Calculated properties

According to r2SCAN meta-GGA, an In atom (bonded to 6 O; 3.64 Å from the defect) at an O vacancy (charge +2; the missing O was bonded to 4 Zn; nearest metals Zn at 2.2 Å, Zn at 2.3 Å, Zn at 2.5 Å, Zn at 2.6 Å and Zn at 2.7 Å) in amorphous In-Ga-Zn-O (In:Ga:Zn = 1:3:6) (remark: such values missed their lab check, which had only other elements; a learned potential made the glass) has an indium-115 quadrupolar coupling C_Q of -96 MHz and an asymmetry ηQ of the quadrupole coupling tensor of 0.88.
According to LAK on r2SCAN geometries, an H atom (neighbours Zn at 1.74 Å (which has 4 O), Zn at 1.79 Å (3 O), Zn at 2.07 Å (4 O); nearest O at 2.46 and 2.54 Å) at interstitial H (charge 0; as H on metal; nearest metals Zn at 1.7 Å, Zn at 1.8 Å, Zn at 2.1 Å, Ga at 3.3 Å and Ga at 3.5 Å) in amorphous Ga-Zn oxide (Ga:Zn = 2:1) (remark: a learned potential made the glass; this form is never the stable one in HSE06) has a s-orbital spin population in the atom's PAW sphere of 0.110 electrons.
According to rev-vdW-DF2//r2SCAN+rVV10, the reaction PH2C(CH3)3(g) → PHC(CH3)3* + H* (dissociative adsorption) at two neighbouring rebonded atoms at a step's foot (bare Si and bare Si) on Si(001)-(2×1):H surface with SB steps of the rebonded type, bare only at the reaction site (4.73 nm² slab cell) (remark: r2SCAN+rVV10 missed its lab check on barriers) has a surface reaction barrier from the adsorbed reactant, E_act of 0.20 eV, a relative energy of the transition state (zero = separated reactants) of -1.49 eV and an activation energy of the reverse reaction of 1.30 eV.
According to r2SCAN+rVV10, a top Hf atom (originally bonded to already come out onto the surface, 6.3 Å from its site, and has 6 F) carrying 4 H (the surface has 4 F fewer) on F-covered monoclinic HfO2(-111), 18.3 F atoms/nm² (reconstructed surface, 1.31 nm² cell) (remark: the surface has many rebuilt forms, and lower ones may exist; the surface is metastable, as it has a lower form) has a Bader charge q of the hafnium atom of 2.42 e, an overall QTAIM (Bader) charge of the ligands of -2.07 e, a Hf atom outward displacement of -1.26 Å, a d_min(Hf–surface) of 2.11 Å and a number of surface bonds retained by the Hf atom of 2.
At the DD-r2SCAN level, an Al-on-Si substitution (Al_Si) in hafnon (HfSiO4) (spin magnetic moments of 2 and 1 μB in charge states +1 and 0, respectively) (remark: the same atoms are lower as another defect; such values missed their lab check) shows a ħω_eff, charge state q = +1, along the +1/0 configuration coordinate of 29 meV, a structural relaxation energy of the q = 0 state from the atomic positions of the q = +1 state of 1.30 eV, a Huang–Rhys factor on the q = 0 potential energy surface, starting from the q = +1 structure of 33 and a ħω_eff, charge state q = 0, along the +1/0 configuration coordinate of 33 meV.
According to vdW-DF2, MeCHO adsorbed on TiN(111), with a full layer of O in the places of the next N, and H on one O in three (molecular adsorption, coverage 1.08 nm⁻²) (remark: not checked against measurements; an idealized termination) has an adsorbate binding energy Eb (more negative = stronger binding) of -0.54 eV.
According to B2GP-PLYP-D3(BJ)//ωB97X-D3(BJ), the gas-phase dissociative electron attachment e⁻ + RuMeCl3 → RuCl3⁻ + CH3 (remark: not checked against measurements; a ground state's spin is unsure) has a 0 K thermochemical threshold energy of -1.47 eV.
According to ωB97M-V//ωB97X-D3(BJ), the gas-phase dissociation HfEt(NMe2)2⁻ → Hf(NMe2)2 + C2H5⁻ (remark: not checked against measurements; more diffuse functions might bind the anion more) has a 0 K dissociation energy of 3.07 eV.
According to LAK + Boltzmann transport with a constant mean free path, LaNi2B2C (space group I4/mmm, no. 139) (structure optimized with r2SCAN) (remark: not checked against measurements) has a [ρ(B) − ρ(0)]/ρ(0) (orbital, B ⊥ J, mean of three axes, Bλ = 100 T nm) of 0.66 %, a [ρ(B) − ρ(0)]/ρ(0) (orbital, B ⊥ J, mean of three axes, Bλ = 1000 T nm) of 21 %, an orbital magnetoresistance with field parallel to current (average of three axes, B times mean free path = 100 T nm) of 0.38 % and an orbital magnetoresistance with field parallel to current (average of three axes, B times mean free path = 1000 T nm) of 13 %.
According to r2SCAN meta-GGA, B2 PdBe (remark: the lattice has imaginary phonons at 295 K in one or more functionals) has a lattice parameter a of 2.813 Å. When it is measured, a = 2.819 Å (cubic).
At the optB88-vdW//r2SCAN+rVV10 level, the reaction [C6H5N]H* + GaCl3 → [C6H5N]GaCl2* + HCl at a full inhibitor layer of aniline (bound by aniline → C6H6N* + ½ H2; 2.6 per nm²) on clean molybdenum (110) surface (lateral cell area: 1.54 nm²) (remark: not checked against measurements) shows an E(separated products) − E(separated reactants) of 0.50 eV.
At the r2SCAN meta-GGA level, B on Al's site in InAl7N8 (space group Cm) (an ordered alloy, on the 4b site with 4 N neighbours at a mean 1.89 Å) shows a d_min(B–N), q = +1 of 1.50 Å and a displacement of B from the lattice site in charge state +1 of 0.55 Å.
At the r2SCAN+rVV10 level, an isolated slab with 5 metal-atom layers built from bulk ferroelectric Pca21 ZrO2 in the (111) orientation (polar axis along c, 4 O replaced by NH on each surface per 46 Å² cell) (remark: not checked against measurements) shows a parent-crystal ΔE vs. bulk monoclinic (P21/c) of 34.8 meV per cation.
At the scalar-relativistic r2SCAN level, a pair of neutral Co and Tc atoms in vacuum (lowest electronic state found, unrestricted calculation) shows an expectation value of the total spin-squared operator S² at r = 2 Å of 12.08.
At the r2SCAN meta-GGA level, interstitial H paired with Al substituting for Ru in Ru (space group P6_3/mmc, no. 194) (96-atom host supercell) (remark: not checked against measurements) shows an Eb of the most stable configuration found (Eb > 0 for attraction) of 0.063 eV.
At the DFT (PBEsol) level, Sb_i migration in cubic diamond (C) (path: the lowest for long-range travel, charge 0) (remark: a rival form or path lies close; the same calculation in r2SCAN missed its lab check) shows a migration volume (positive if pressure raises the barrier) of 1.2 Å3, a biaxial strain sensitivity of the activation energy for migration, (001) plane, tension positive, signed minimum over orientations of -164 meV/%, a strain derivative of the migration barrier for biaxial strain in the (001) plane (tensile positive), maximum over orientations of 21 meV/%, a min. dE_m/dε over orientations (uniaxial stress ∥ [110], tensile ε > 0) of -336 meV/% and an upper limit over orientations of the slope of hopping barrier versus tensile strain, uniaxial loading along [110] of 356 meV/%.
According to r2SCAN meta-GGA, InGaZnO4 (R3m) with Zr on 6.25% of the Ga sites (7.7×10²⁰ cm⁻³) (crystal with Ga and Zn in separate layers, periodic array of neutral dopants, at the undoped r2SCAN lattice, no spin-orbit coupling) (remark: not checked against measurements) has a zone-folding-corrected Fermi velocity ratio vF(doped)/vF(undoped band) of 0.98, an unfolded-band spectral weight at kF of 98 %, a site-projected band weight on Zr (Fermi surface) of 0.4 % and a contribution of the replaced host atom to the band at the Fermi surface before doping of 1.0 %.
According to r2SCAN-D4//PBE0-D3(BJ), the gas-phase reaction PdCl2(PMe3)2 → PdCl2(PMe3) + PMe3 (remark: not checked against measurements) has a bond strength as the dissociation enthalpy at T = 298 K of 173.2 kJ/mol.
According to scalar-relativistic ωB97M-V, a pair of neutral Ca and Pd atoms in vacuum (lowest state found, referenced to the free atoms) (remark: not checked against measurements) has an interaction energy at a separation of 1.2 Å of 45.84 eV, an interaction energy at a separation of 1.3 Å of 28.59 eV, an interaction energy at a separation of 1.4 Å of 17.47 eV, an interaction energy at a separation of 1.5 Å of 10.36 eV, an interaction energy at a separation of 1.6 Å of 5.844 eV and an interaction energy at a separation of 1.8 Å of 1.179 eV.
At the DD-PBE0 on HSE06 geometries level, a W-on-Hf substitution (W_Hf) in monoclinic HfO2 (charge -1, spin 3/2, about C1 symmetry, nucleus: O with 3 Hf at 2.07 to 2.13 Å and 1 W at 2.72 Å, 2.72 Å from the atom with the most spin) shows a ¹⁷O Fermi contact term of -14.2 MHz, a uniaxial hyperfine constant b of the oxygen-17 nucleus (A∥ = a + 2b) of -1.83 MHz, a ¹⁷O NQCC of 1.73 MHz and a site spin magnetisation (Voronoi-cell integration) of 0.062 electrons.
According to DLPNO-CCSD(T)/CBS//B3LYP-D4 plus ωB97M-V/SMD solvation, the aqueous cleavage of the Si-H bond of SiH(SiH3)2-H (a cluster model of silicon) by OH⁻ (4 further explicit waters, etchant at 1 mol/L, an alternative to the lowest path found, associative path) (remark: this method missed its lab check) has an activation free energy at 25 °C (largest rise from the reactants or any earlier minimum) of 86.8 kJ/mol.
According to r2SCAN meta-GGA, Ta_Si–V_Si defect complex in Ta2Si (space group I4/mcm, no. 140) (remark: this method missed its lab check on diffusion in compounds) has an effective E_f of the defect in stoichiometric material at 300 °C of 5.33 eV.
According to one-shot HSE06 on r2SCAN+rVV10 orbitals and geometries, an unsupported w-ZnO(10-10) film (P6_3mc, 6 cation layers) (2×1 cell, with 1 × (O replaced by 2 F) on each face per 34 Å² cell) (remark: this method missed its lab check; the k-mesh can miss a band edge) has an IE from the bulk valence band edge (two-face mean) of 8.12 eV.
According to transition-state theory on ωB97M-V//PBE0-D3(BJ), the gas-phase reaction MoCp(allyl)(CO)2 + H2 → Mo(allyl)H(CO)2 + CpH (remark: not checked against measurements; the saddle lies below the separated products; oxidative addition wasn't searched) has a log10 of the reaction frequency per molecule (s⁻¹) in 100 Pa of co-reactant at 200 °C of -22.2, a log10 of the reaction frequency per molecule (s⁻¹) in 100 Pa of co-reactant at 300 °C of -17.5 and a log10 of the reaction frequency per molecule (s⁻¹) in 100 Pa of co-reactant at 400 °C of -14.2.